Simulation summary

## ordered Ga₀.₇₅Al₀.₂₅N (Amm2, orthorhombic), +3% uniaxial strain along [001], other dimensions held
HSE results
calculated band gap: 3.24 eV
observed: Ga0.75Al0.25N (alloy, amorphous): optical gap = 4.1 eV (film, from transmission cutoff near 300 nm, UV-visible transmission)

## ordered Zn₀.₅Cd₀.₂₅Hg₀.₂₅S (P4̄2m, tetragonal)
GLLB-SC results
calculated band gap: 1.98 eV

## MgAg5 (P-62m)
HSE results
calculated band gap: 0.00 eV

## Ir₂PdCd₃ intermetallic (Cmmm, orthorhombic)
r²SCAN results
calculated band gap: 0.00 eV